| formula | symmetry | case | theory | result |
|---|---|---|---|---|
| AlCu$_2$InS$_4$ | I$\bar{4}$2m | Al monovacancy (V$_{Al}$) | r2SCAN with HSE06 band edges | number of unpaired spins in charge state -1 2; number of unpaired spins in charge state -2 1 |
| Cr$_2$O$_8$TaZr | Cmmm | (100)-oriented surface, outermost layer 2 O, subsurface Cr$_2$ZrTaO$_4$ | DFT-r2SCAN | work function Φ 5.5 eV |
| clathrate-I Ba$_4$Cu$_3$Ge$_{20}$ | - | (100)-oriented surface, outermost layer Ba$_3$Cu$_2$Ge$_4$, subsurface 2 Ge and, on the other side, outermost layer 2 Ge, subsurface 6 Ge | DFT-r2SCAN | mean surface energy γ 0.88 J/m^2; mean tensile surface stress averaged over in-plane directions -0.2 N/m |
| cubic perovskite BaO$_3$V | - | (100)-oriented surface, outermost layer half a layer of VO$_2$, subsurface BaO | DFT-r2SCAN | perpendicular relaxation of the outermost vanadium atoms away from the slab's central plane -0.01 Å; perpendicular relaxation of the outermost oxygen atoms away from the slab's central plane 0.16 Å |